A neutral Li-site vacancy in Na$_2$LiIrCl$_6$ (space group R3, no. 146) (40 atoms per supercell, pure elements as reference) was studied in DFT-LDA (remark: doubtful: it includes the strain energy of another functional's geometry), where its energy of formation equals 3.61 eV.
A neutral Cs vacancy (site 1 of 2) in Cs2BrClF2 (space group I4mm) (30-atom cell, from the pure elements) was studied in DFT (PBEsol), where its energy of formation equals 4.99 eV.